| formula | space group | case | functional | remark | result |
|---|---|---|---|---|---|
| rutile SnO2 | #136 | Al-for-Sn substitution next to a N-for-O substitution, charge -1, spin 1/2, about C2v symmetry, nucleus: O with 3 Sn at 2.04 to 2.09 Å, 2.74 Å from the atom with the most spin | DD-PBE0 on HSE06 geometries | - | a_iso(¹⁷O) 7.08 MHz; ¹⁷O anisotropic hfi parameter (A∥ − a)/2 -1.06 MHz; ¹⁷O quadrupolar coupling constant CQ 6.22 MHz; N↑ − N↓ in the atom's Voronoi cell -0.002 electrons |
| GaAs (gallium arsenide) | #216 | relaxed [100] tensile loading at a fixed hydrostatic pressure of 8 GPa, with the pressurized crystal as the stress and strain reference | RPBE | past the first instability in r2SCAN | true tensile stress at 25% strain 19.8 GPa |
| single interstitial Sn atom in a-SiBCN:H with 8% H | - | charge state q = +2, lowest-energy site per supercell, averaged over supercells | r2SCAN | this method missed its lab check; the glass is a bond-switching model; the guest binds to a flaw of the glass in some cells | shortest interatomic distance from Sn 2.20 Å |
| zircon (ZrSiO4) | - | Cr-for-Zr substitution | r²SCAN with HSE06 band edges | a further charge may be stable; the carriers may be the host's own; a charge may not be stable; this method missed its lab check | highest thermodynamically stable charge state 2 e |
| GeF3-NH2 + HF2⁻ reaction in water (Ge–N cleavage, cluster model of an oxidized Ge nitride surface) | - | microsolvated by 3 extra waters, 1 mol/L etchant, associative route | B3LYP-D4/C-PCM | this method missed its lab check; another path, with a much lower barrier, may be taken instead | free energy rise between the two structures that determine the ωB97M-V barrier (25 °C) 74.5 kJ mol⁻¹ |
| amorphous 2:1:3 indium-gallium-zinc oxide | - | O atom (neighbours Zn at 1.90 Å (which has 4 O), In at 2.08 Å (5 O), In at 2.15 Å (6 O), In at 2.28 Å (6 O)), non-defective cell, melt-quench realization 3, spectrum broadened by 1 eV, photon energies calibrated using the experimental ZnO peak | r²SCAN with half a core hole | such values missed their lab check; a learned potential made the glass | O K-edge XANES peak energy (peak 5 of 5) 545.8 eV |
| oxidation of the Si-Si bond in the SiGe cluster model Si(OH)3-Si(SiH3)(GeH3)2 by aqueous H2O2 | - | 3 additional explicit water molecules, 1 M etchant, stepwise oxidation | ωB97M-V/SMD//B3LYP-D4 | this method missed its lab check | maximum Gibbs energy rise from the reactants or any minimum to a later transition state at 25 °C 95.4 kJ mol⁻¹; decadic logarithm of the Eyring–Polanyi rate per bond in s⁻¹ at 25 °C with etchant at 1 mol dm⁻³ -3.9; per-bond log_10(k_TST/L mol⁻¹ s⁻¹) at 25 °C in the dilute limit -3.9 |
| monoclinic Ga2O3 | - | Ca-for-Ga substitution next to a Ti-for-Ga substitution, charge 0, on the Ga site with 6 O at 1.94 to 2.07 Å, atom: Ti with 6 O at 1.81 to 2.11 Å, part of the defect | r²SCAN ΔSCF | such values missed their lab check, which had only other elements | Ti 2p core-level shift with respect to Ti_Ga in the +1 charge state -0.56 eV; initial-state component of the Ti 2p XPS chemical shift, referenced to titanium substituting for gallium in the +1 charge state -0.66 eV; final-state screening term in ΔEB(Ti 2p) relative to Ti_Ga(q = +1) 0.10 eV |
| Si replacing Al near the interface of an amorphous Al2O3 layer on amorphous InGaZn4O7 | - | 0.8 Å into the amorphous Al2O3 from interface 1, at a site bonded to 4 O, Fermi level at the VBM of amorphous InGaZn4O7, against Si and fcc Al | r2SCAN | one site in one model; not checked against measurements | formation energy (q = +1) -0.88 eV |
| interstitial O in amorphous Ga-Zn oxide (Ga:Zn = 1:1) | - | at a site where it rests at charge 0 as a peroxide ion, with O bonded to Zn at 1.96 Å, Zn at 2.07 Å, and O bonded to Zn at 2.03 Å, Zn at 2.16 Å, Zn at 2.19 Å, Zn at 2.42 Å | r2SCAN | a learned potential made the glass; not checked against measurements, and a related check on crystals missed; a single hole may be bound too weakly; one site in one model; may include the glass's own relaxation; a lower form of another sort isn't counted | E_CBM - E(0/1-) 1.32 eV; E_CBM - E(1-/2-) 1.44 eV; E(0/1-) - E_VBM 0.22 eV; E(1-/2-) - E_VBM 0.09 eV |
| a-InZnO (In:Zn = 1:5) | - | In atom (bonded to 5 O; 3.86 Å from the defect) at an O vacancy with one H 2.7 Å away (charge -1; as H on metal; the missing O was bonded to 4 Zn; the metals nearest to the vacant site are Zn at 1.6 Å, Zn at 1.7 Å, Zn at 1.7 Å, Zn at 2.8 Å and Zn at 3.1 Å) | HSE06 on r²SCAN geometries | such values missed their lab check, which had only other elements; a learned potential made the glass; metals trap two of the electrons, and in HSE06 such forms are almost never as stable as charge +1 | nuclear quadrupole interaction constant C_Q(¹¹⁵In) 181 MHz |
| ZnInGaO4 (zinc indium gallium oxide) | #160 | Sn-for-In substitution, ordered approximant, net defect charge +1 e, 1×10²⁶ defects/m³, e-ph scattering omitted | r²SCAN + T-matrix and Boltzmann transport | this method missed its lab check on dopants that give free carriers; the defect's scattering is probably a little low; the real, disordered material conducts heat much less well | lattice thermal conductivity along the c axis at 300 K 16.9 W m⁻¹ K⁻¹ |
| amorphous SiO2 with 4.1 OH per nm² | - | reaction (O)2SiHCl* + H2O → (O)2SiH(OH)* + HCl (co-reactant's ligand exchange; following O-H* + SiHCl3 → O-SiHCl2* + HCl and then O-H* + O-SiHCl2* → (O)2SiHCl* + HCl; the grafted Si is bonded to two O of the surface), 1.45 nm² cell | HSE06-D3(BJ)//r²SCAN+rVV10 | not checked against measurements; one patch of a glass that a learned potential made | E(pre-reaction complex) − E(surface) − E(gas-phase reactant) -0.55 eV; E_rxn (non-interacting reactants to non-interacting products) -0.10 eV; ΔE_rxn (separated reactants → separated products, best site found) -0.16 eV; energy of the adsorbed products relative to the separated reactants, prior to desorption -0.44 eV; desorption energy of the gaseous byproduct 0.34 eV |
| ZnTe (F-43m) with a substitutional antimony concentration of 1.1×10²¹ cm⁻³ (6.25% of the tellurium sublattice) | - | neutral dopant repeated periodically, cell clamped at the dopant-free r2SCAN+rVV10 lattice, SO coupling ignored | HSE06 on r²SCAN geometries | this method missed its lab check | calculated ΔEg (undoped host, same hole density, jellium background) -0.010 eV; optical gap widening in a charged cell of the undoped host with as many holes and a uniform negative background 0.460 eV; m*_opt (undoped host + jellium, same hole concentration) 0.533 m_e; ħω_p (unscreened, undoped host with jellium background, equal hole density) 1.70 eV |
| amorphous In-Ga oxide (In:Ga = 3:1) | - | O atom (neighbours Ga at 1.85 Å (which has 5 O), In at 2.05 Å (5 O), In at 2.12 Å (5 O); 2.39 Å from the defect) at an O vacancy (charge +2; the missing O was bonded to 3 In and 1 Ga; nearest metals In at 2.2 Å, Ga at 2.2 Å, In at 2.3 Å, In at 2.5 Å and In at 3.3 Å) | r²SCAN ΔSCF | not checked against measurements; a learned potential made the glass; the structure isn't a minimum in HSE06; without the cell's charged background, about 0.2 eV higher per unit of positive charge | O 1s core-level shift (CLS) from the mean O binding energy in the pristine film 0.48 eV |
| vacancy of Mo beside O on Te's site in free-standing monolayer 2H-MoTe2 | - | - | rev-vdW-DF2 | a lower bound, as the guest's own compounds aren't counted; not checked against measurements | defect formation energy in the neutral charge state, Mo-rich limit, O2 gas as the O reservoir 1.10 eV; defect formation energy in the neutral charge state, Te-rich limit, O2 gas as the O reservoir 0.83 eV |
| α-Al2O3 | - | Sc-for-Al substitution, charge +1, spin 1/2, about C1 symmetry, nucleus: Al with 6 O at 1.82 to 1.99 Å, 1.86 Å from the atom with the most spin | r²SCAN on HSE06 geometries | - | ²⁷Al quadrupolar coupling constant -2.86 MHz; N↑ − N↓ in the atom's Voronoi cell -0.007 electrons |
| Si(100)-(2×1):H,NH2 (one of each per dimer, NH2 at the same end of every dimer in a row) | - | band of the rock of NH2 bonded to Si (3 modes per cell) at the reacting site before the step N-H* + SiMe3(NMe2) → N-SiMe3* + HNMe2, computational cell 1.2 nm² in area | PBEsol | not checked against measurements | infrared intensity per cell for polarization perpendicular to the surface 0.1 km/mol |
| reaction MeCpH* → (MeCp)* + H* on Si-terminated HfSi(210) (axes b < c < a) | - | MeCpH: 1-methylcyclopentadiene | r²SCAN+rVV10//rev-vdW-DF2 | the same calculation in rev-vdW-DF2 missed its lab check; the saddle is mainly another motion than the bond's breaking | intrinsic activation energy of the surface step, from the adsorbed reactant 0.63 eV; transition-state energy relative to the gas-phase reactant -0.70 eV |
| O-adsorbed Ag(111) (θ = 27.8 O/nm², initially adsorbate-free surface) | - | removal of one surface atom as Ag(g), periodic surface cell, 0.86 nm² in area | r²SCAN+rVV10 | not checked against measurements; a rebuilt layer, which a real surface needn't reach; an upper bound; the slab may be too thin | removal energy of the most easily removed site found, with surface species providing any ligands 3.37 eV |
| isolated Al adatom at an Zn-alloyed A-type step edge on Al(111) (Zn in alternate edge sites) | - | - | transition-state theory on PBEsol with r²SCAN+rVV10's prefactor | the same calculation in r2SCAN+rVV10 missed its lab check on barriers; the adatom is metastable, as it's lower once it enters or rearranges the surface; the added element's arrangement is assumed; the prefactor is assumed, and may be tenfold off; only a scale, as the barrier is under 3 kT | interlayer mass-transport rate per path, exchange mechanism, downward, at 25 °C 3e+12 s⁻¹; interlayer mass-transport rate per path, exchange mechanism, downward, at 100 °C 3e+12 s⁻¹; interlayer mass-transport rate per path, exchange mechanism, downward, at 250 °C 2.9e+12 s⁻¹; interlayer mass-transport rate per path, exchange mechanism, downward, at 400 °C 2.9e+12 s⁻¹ |
| bare Rh(111) | - | surface Rh atom (bonded to H and 9 Rh; level with the adsorbate-free surface's top heavy atom; one of 3 alike) beside the adsorbed product of the step H2O → OH* + H* (H2O dissociates at a bond to H), coverage 1.01 per nm² | r²SCAN on r²SCAN+rVV10 geometries | the product may have lower forms | initial-state Bader charge of Rh (no core hole) 0.00 e; Q_Bader of Rh (final state, incl. core-hole charge) -0.12 e; full span of initial-state Rh 3d5/2 XPS shifts within the set of like atoms (highest − lowest) 0.10 eV |
| bare W(110) surface | - | reaction WCl5 → WCl4* + Cl* (dissociative adsorption), slab model with a 1.13 nm² lateral cell | r²SCAN+rVV10 | this method missed its lab check on barriers; a barrierless path may exist; a lower path may exist | barrier height referenced to the adsorbed state 0.31 eV; transition-state energy relative to the separated reactants -5.83 eV; activation energy of the reverse reaction 0.62 eV |
| β-Si3N4(0001) with 6.0 NH2 and 6.0 NH per nm² | - | band of the Si-N stretch of NH2 bonded to Si (2 modes per cell) at the reacting site after the step N-H* + HfCp(NMe2)3 → N-Hf(C5H5)(NMe2)2* + HNMe2, 1.5 nm² cell | rev-vdW-DF2 | such values missed their lab check in r2SCAN+rVV10; the product may have lower forms | harmonic band position averaged over modes with intensities as weights 823 cm⁻¹ |
| free-standing (111) slab of polar orthorhombic (Pca21) ZrO2 with 6 cation layers | - | polar axis c, with 1 × (OH⁻ added on the positive face and H⁺ added on the negative face), doped with 2 N for O and 1 O vacancy per 46 Å² cell, dopants in the outermost cation layer at the polarization's negative face | r²SCAN+rVV10 | not checked against measurements; includes a lasting rearrangement of the host | E_sol (NH3 in, H2O out) 2.413 eV per N |
| GaP (gallium phosphide) | - | O-for-P substitution next to an O-for-P substitution, charge -2, atom: O with 3 Ga at 1.94 to 1.99 Å, part of the defect | r²SCAN ΔSCF | such values missed their lab check; one k-point can split like atoms by about 0.3 eV | O 1s core-level shift with respect to O_P in the +1 charge state -0.98 eV; initial-state component of the O 1s XPS chemical shift, referenced to oxygen substituting for phosphorus in the +1 charge state -1.24 eV; final-state screening term in ΔEB(O 1s) relative to O_P(q = +1) 0.26 eV |
| a-InGaO (In:Ga = 1:5) | - | O atom (neighbours Ga at 1.91 Å (which has 5 O), Ga at 1.93 Å (5 O), Ga at 1.94 Å (5 O)), non-defective cell, melt-quench realization 8, spectrum broadened by 1 eV, photon energies calibrated using the experimental ZnO peak | r²SCAN with half a core hole | such values missed their lab check; a learned potential made the glass | oxygen K-edge XAS onset (0.25 Mb cross-section threshold) 532.16 eV; O K-edge absorption centroid position in the 528–548 eV window 539.74 eV; photon energy of the 1st of 5 absorption maxima at the oxygen K edge 535.1 eV; O K-edge XAS peak position (peak 2 of 5) 537.2 eV; O K-edge absorption peak energy (3rd of 5 peaks) 541.3 eV; O K-edge XANES peak energy (peak 4 of 5) 545.0 eV |
| CoCp(CO)2 adsorbed on aminated monoclinic HfO2(001), with 3.8 bridging NH2 and 3.8 bridging OH per nm² | - | not dissociated, surface concentration 0.95E14 cm-2 | HSE06-D3//r²SCAN+rVV10 | not checked against measurements; the surface is metastable, as it has a lower form; at best metastable, as a reacted form is lower in r2SCAN+rVV10 | E_slab+ads − E_slab − E_ads,free -0.80 eV |
| layered hexagonal (held flat) AlN with Li on 12.5% of the cation sites and Ta on 12.5% of the cation sites | - | stress-free, one quasi-random Al36Li6Ta6N48 cell | LDA | not checked against measurements | a-axis length 3.333 Å; lattice constant c 4.186 Å |
| SiF2_ads on iridium (100) | - | - | detailed balance with unit sticking on r²SCAN+rVV10//rev-vdW-DF2 | the same calculation in rev-vdW-DF2 missed its lab check on binding energies | log10(kd/s⁻¹) for desorption at 200 °C -24.7; log10(kd/s⁻¹) for desorption at 300 °C -17.5; log10(kd/s⁻¹) for desorption at 400 °C -12.5 |
| reaction 1/2 [ScCl3]2(g) + 5/4 Si2H6(g) → ScSi(s) + 3/2 SiCl2(g) + 15/4 H2(g) | - | - | optB88-vdW//rev-vdW-DF2 | this method missed its lab check, putting depositions too far uphill | reaction energy (electronic) 3.19 eV; reaction Gibbs energy at 200 °C with all gaseous species at partial pressures of 1 bar 1.10 eV; reaction Gibbs energy at 300 °C with all gaseous species at partial pressures of 1 bar 0.71 eV; reaction Gibbs energy at 400 °C with all gaseous species at partial pressures of 1 bar 0.32 eV |
| SiMe2(NMe2)2 adsorbed on θ-TaN(0001), with a full layer of NH in the places of the next N | - | not dissociated, surface concentration 1.12E14 cm-2 | r²SCAN+rVV10 | an idealized termination | closest nonbonded H···H contact between adsorbate and surface 2.04 Å; largest Si-N bond length change upon adsorption 0.026 Å; largest C-N bond length change upon adsorption 0.010 Å |